- Cr_ad on free-standing ML 2H-WS2: r²SCAN+rVV10 (remark: not checked against measurements) formation energy when neutral (from bcc Cr) 2.70 eV
- (Al,Si):Hf0.5Zr0.5O2, tetragonal P42/nmc, 12.5% Al plus 6.25% Si cation-site substitution with compensating vacancies on 3.12% of O sites, 0 GPa, Hf13Zr13Al4Si2O62 quasirandom supercell, single configuration: HSE06 on r²SCAN+rVV10 geometries (remark: not checked against measurements; the polar phase is strongly distorted; the tetragonal cell is distorted, and is tetragonal only on average) highest filled level relative to the polar Pca21 phase's (aligned at the anions) -0.08 eV, lowest empty level relative to the polar Pca21 phase's (aligned at the anions) 0.84 eV
- SiH2Cl2* dissociation to SiH2Cl* and Cl* on the Ni/Si-terminated NiSi(111) surface with 2.6 preadsorbed Si atoms per nm², surface cell area 1.16 nm²: rev-vdW-DF2 (remark: not checked against measurements) reaction energy (each species adsorbed separately) -0.71 eV
- Si0.75Ge0.25(001)/SiO2 interface with Si0.75Ge0.25 pseudomorphically strained to Si, Si dangling bond (backed by two Si and one Ge, a model of the Pb1 centre) near the interface, 1.0 Å into the Si0.75Ge0.25 from interface 1, total charge 0, reaction: Si• + H2O → Si-OH + H: r²SCAN + harmonic transition-state theory (remark: one path at one site in one model; the released atom ends up bonded, not free; an end point may not be fully relaxed; only H's modes are counted; no tunnelling; not checked against measurements) kinetic isotope effect on the forward rate, hydrogen over deuterium (at 125 °C) 4.6, kinetic isotope effect on the forward rate, hydrogen over deuterium (at 400 °C) 2.6, kinetic isotope effect on the reverse rate, hydrogen over deuterium (at 125 °C) 2.2, kinetic isotope effect on the reverse rate, hydrogen over deuterium (at 400 °C) 1.7
- Si2ON2 (space group Cmc21), B on N's site: DD-RSH-CAM zero phonon line (hole capture at charge -1) 4.27 eV, relaxation energy (hole capture at charge -1) 0.92 eV, mean phonon energy (hole capture at charge -1) 96 meV, lower bound on the Huang Rhys factor (hole capture at charge -1) 9.6, classical barrier to nonradiative capture (hole capture at charge -1) 3.03 eV, emission peak if radiative (hole capture at charge -1) 3.35 eV
- atomic Si on the Al/Rh-terminated RhAl(110) surface, 1.3 Si atoms/nm², most stable site: rev-vdW-DF2 largest displacement of a host atom 0.11 Å, strain energy of the host lattice 0.23 eV
- cubic Al3Sc (space group No. 221), chlorine trapped by the aluminum vacancy, Cl adjacent to 8 Al and 4 Sc: r2SCAN shortest Cl-Al distance 2.80 Å, shortest Cl-Sc distance 2.88 Å, distance of Cl from the nearest ideal Al site (a vacated one) 0.38 Å
- anatase TiO2 co-doped with 4 Al and 4 Sb on Ti sites per 8 formula units, energetically most favorable arrangement found, stress-free cell (P2/c): r²SCAN+rVV10 (remark: not checked against measurements) mean bond length of Al 1.906 Å, shortest bond of Al 1.861 Å, effective coordination number of Al 5.9, largest displacement of Al from its ideal site 0.08 Å, mean bond length of Sb 1.975 Å, shortest bond of Sb 1.932 Å
- cubic Si (space group No. 227), knocked-on silicon atom, struck atom bonded to 4 Si, 144 atoms per cell, 0 K, momentum transfer along [-1 -0.52 -0.09], 43° off the direction to a bonded atom, Si lying 3.7 Å downrange at a lateral offset of 1.2 Å: r²SCAN molecular dynamics greatest kinetic energy of any other atom (after a recoil of 6.91 eV) 2.9 eV, greatest kinetic energy of any other atom (after a recoil of 8.29 eV) 2.2 eV, greatest kinetic energy of any other atom (after a recoil of 9.95 eV) 2.1 eV, greatest kinetic energy of any other atom (after a recoil of 11.9 eV) 2.5 eV, greatest kinetic energy of any other atom (after a recoil of 14.3 eV) 2.6 eV, greatest kinetic energy of any other atom (after a recoil of 17.2 eV) 3.0 eV
- tetragonal Ti2CN (space group No. 141), Ru_N defect, chemically ordered alloy: r2SCAN Bader charge of Ru -0.94 e, magnetic moment of Ru 0.0 μB, relaxation volume 15.8 Å³, shortest Ru-Ti distance 2.16 Å, shortest Ru-C distance 2.35 Å, shortest Ru-N distance 2.56 Å
- As• defect bonded to one each of Al, Ga and In near the Al2O3/In0.5Ga0.5As(001) (As-terminated) interface, 1.1 Å into the In0.5Ga0.5As from interface 1, the upper As-terminated (001) face of In0.5Ga0.5As against Al2O3, total charge 0, reaction: among the atoms of As• + HF, a step that breaks F-H and forms As-H: HISS (remark: one path at one site in one model; not checked against measurements) energy of the initial state relative to the neutral dangling bond alone and HF in the gas 0.17 eV, energy of the final state relative to the neutral dangling bond alone and HF in the gas -0.64 eV, reaction energy from separated reactants to separated products 0.96 eV
- β-Si3N4, Au_Si defect, spin magnetic moments of 1 and 0 μB in charge states 0 and -1, respectively: HISS (remark: the spin is unsure; this method missed its lab check) transition level above valence band (0/-1) 1.59 eV, transition level below conduction band (0/-1) 5.03 eV